Simulation summary

The (110) surface of SrLaMgSbO₆ [#7] was studied in r2SCAN meta-GGA (remark: may be polar), where its surface energy σ equals 1.51 J/m2.
Within r2SCAN meta-GGA, the (100) surface of CuSc₅O₈ [#216] (remark: may be polar) is found to have a surface energy σ of 0.90 J/m2.
Within r2SCAN meta-GGA, the (1̄11) surface of FeNi₃Si₂P₁₀ [#2] (NSP calculation) is found to have a surface energy σ of 1.20 J/m2.
The (010) surface of Cu₂HfI₆ [#1] was studied in r2SCAN+D4, where its surface energy σ equals 0.19 J/m2.
The (001) surface of Ca₃AlP₃ [#62] was studied in r2SCAN meta-GGA, where its surface energy σ equals 0.69 J/m2.
The (20-21) surface of Mg3Pt3Au2B [P-62m] was studied in r2SCAN meta-GGA, where its surface energy σ equals 1.27 J/m2.
The (102) surface of tetragonal zirconium dioxide was studied in r2SCAN meta-GGA, where its surface energy σ equals 1.46 J/m2. Experiment gives ZrO2 (tetragonal, P42/nmc) a mean surface energy of 0.9 J/m² (powder, nanostructure, surface enthalpy, nanocrystalline, area from XRD crystallite size, oxide melt solution calorimetry).
The (130) surface of Ga₄AsPS₃ [#29] was studied in r2SCAN+rVV10 (remark: perhaps lowered by a distortion), where its surface energy σ equals 0.68 J/m2.
The (210) surface of K₃WAsSe₃ [#62] was studied in r2SCAN meta-GGA, where its surface energy σ equals 0.23 J/m2.
The (110) surface of CaCo₂Pt₂ [#139] was studied in r2SCAN meta-GGA, where its surface energy σ equals 1.22 J/m2.
The (130) surface of Ta₃Be₂Si [#63] was studied in DFT-LDA, where its surface energy σ equals 3.33 J/m2.
The (112) surface of Mn2FeRh3Sb2 [P-4m2] was studied in r2SCAN meta-GGA, where its surface energy σ equals 1.26 J/m2.
Within r2SCAN meta-GGA, the (100) surface of LaInN₂ [#62] is found to have a surface energy σ of 1.34 J/m2.
Within r2SCAN+rVV10, the (102) surface of Mg₃Rh₂Cu₂CdSb₄ [#115] is found to have a surface energy σ of 1.17 J/m2.
Within r2SCAN meta-GGA, the (111) surface of TiReSi4 [P4/mmm] is found to have a surface energy σ of 1.92 J/m2.
Within r2SCAN meta-GGA, the (100) surface of RuIr3Ga4 [Im-3m] is found to have a surface energy σ of 1.99 J/m2.
The (101̄1) surface of CdSb₂O₆ [#149] was studied in r2SCAN meta-GGA (remark: may be polar), where its surface energy σ equals 1.24 J/m2.
The (101̄4) surface of Ca₂BiTaO₆ [#146] was studied in r2SCAN meta-GGA, where its surface energy σ equals 0.99 J/m2.
Within r2SCAN meta-GGA, the (111) surface of LiZnTi₄O₈ [#216] is found to have a surface energy σ of 1.12 J/m2.
Within r2SCAN meta-GGA, the (140) surface of Y2Mn2B7C [Pmc21] is found to have a surface energy σ of 2.05 J/m2.
Within r2SCAN+rVV10, the (010) surface of Rb2HgCd2Te4 [I222] is found to have a surface energy σ of 0.28 J/m2.
The (112) surface of MgIn2GeN4 [I-42m] was studied in r2SCAN meta-GGA (remark: may be polar), where its surface energy σ equals 2.14 J/m2.
The (001) surface of Er₂Pt₉Ga₃ [#15] was studied in r2SCAN meta-GGA, where its surface energy σ equals 1.54 J/m2.
The (001) surface of Bi₂O₂SeCl [#129] was studied in r2SCAN+rVV10, where its surface energy σ equals 0.24 J/m2.
The (102) surface of Nb10ZnAl4 [P2/m] was studied in r2SCAN meta-GGA, where its surface energy σ equals 2.37 J/m2.
Within r2SCAN meta-GGA, the (0001) surface of CaYZn17 [R3m] is found to have a surface energy σ of 1.07 J/m2.
The (110) surface of Ca₄Bi₂Se [#227] was studied in r2SCAN meta-GGA (remark: may be polar), where its surface energy σ equals 0.49 J/m2.
The (010) surface of CaAlO(BO₃) [#37] was studied in r2SCAN meta-GGA, where its surface energy σ equals 0.44 J/m2.
Within r2SCAN meta-GGA, the (001) surface of NaGaSi [#129] is found to have a surface energy σ of 0.27 J/m2.
Within r2SCAN+rVV10, the (001) surface of Tl₂LaCl₅ [#62] is found to have a surface energy σ of 0.30 J/m2.
The (132) surface of Ti₃Ru₆AlSi₂ [#71] was studied in r2SCAN meta-GGA, where its surface energy σ equals 2.62 J/m2.
Within r2SCAN meta-GGA, the (111̄) surface of Cu₂Al₂SeS₃ [#5] is found to have a surface energy σ of 0.59 J/m2.